DFT results

Crystal, System, Functional, Remark, Lower limit of log10 of the uptake-rate ratio W(110)/HfO2 at 150 °C, Lower limit of log10 of the uptake-rate ratio W(110)/HfO2 at 250 °C, Upper end of the range of log10(rate on W(110) / rate on HfO2) for uptake at 150 °C, Upper end of the range of log10(rate on W(110) / rate on HfO2) for uptake at 250 °C
clean W(110) compared with amorphous HfO2 with an OH density of 6.7 nm⁻², "initial uptake of tetrakis(dimethylamido)hafnium after the inhibitor chlorotrimethylsilane (100 Pa; a full layer wherever it stays), precursor supplied at 10 Pa", transition-state theory on r2SCAN+rVV10 (no better than guessing on published processes), "this method missed its lab check on sticking probabilities; first steps on ideal surfaces, not a film's selectivity; one patch of a glass that a learned potential made; the limits are for a further step that takes 1 s or no time; this approach missed its lab check on selectivity; uptake on HfO2 is rough; uptake on W(110) may be too high", -4.1, -3.2, 8.8, 7.8